Computed values

* clean anatase TiO2(101), Cl atom (bonded to Ti of the surface) of the adsorbed product of the step MoO2Cl2 → MoO2Cl* + Cl*, surface concentration Γ = 0.86 nm⁻²: r2SCAN+rVV10 (remark: the product may have lower forms) Cl–Ti(surf) bond length 2.25 Å, vertical distance above the highest heavy atom of the adsorbate-free surface 1.6 Å
* a-HfO2 functionalized with OH at 6.7 groups/nm², Cl atom (bonded to Ti; accepting 3 H bonds from O; one of 3 alike) of intact adsorbed TiCl4, surface concentration Γ = 0.84 nm⁻²: r2SCAN+rVV10 (remark: one small patch, and a learned potential made the glass; a bond of the surface opens) d(Cl–Ti) 2.47 Å, shortest H···acceptor distance among hydrogen bonds accepted from O 2.15 Å, vertical distance above the highest heavy atom of the adsorbate-free surface 0.2 Å
* bare TiN (100) substrate, Cl atom (bonded to Ti of the surface) of the adsorbed product of the step MoO2Cl2 → MoO2Cl* + Cl*, surface concentration Γ = 0.86 nm⁻²: r2SCAN+rVV10 (remark: the product may have lower forms) Cl–Ti(surf) bond length 2.32 Å, vertical distance above the highest heavy atom of the adsorbate-free surface 2.4 Å
* pristine molybdenum (110) substrate, Cl atom (in Cl3Ti; bonded to Ti, and to Mo of the surface) of the adsorbed product of the step TiCl4 → TiCl3* + Cl*, surface concentration Γ = 0.89 nm⁻²: r2SCAN+rVV10 (remark: the product may have lower forms) d(Cl–Ti) 2.32 Å, Cl–Mo(surf) bond length 2.60 Å, vertical distance above the highest heavy atom of the adsorbate-free surface 2.7 Å
* bare Ru(0001), Cl atom (bonded to Ti, and to 2 Ru of the surface; one of 2 alike) of intact adsorbed TiCl4, coverage 0.99 per nm²: r2SCAN+rVV10 d(Cl–Ti) 2.47 Å, Cl–Ru(surf) bond length 2.57 Å, vertical distance above the highest heavy atom of the adsorbate-free surface 2.2 Å
* bare C54-TiSi2(001), Cl atom (bonded to Ti and Si of the surface) of reacted Si2Cl6 (split into Cl2Si2 (on Si and Ti), 3 × Cl (on Ti) and Cl (on Si and Ti)), coverage 0.64 per nm²: r2SCAN+rVV10 (remark: the thin slab distorts; the surface is metastable, as it has a lower form; other products may be lower) Cl–Ti(surf) bond length 2.47 Å, Cl–Si(surf) bond length 2.51 Å, vertical distance above the highest heavy atom of the adsorbate-free surface 2.0 Å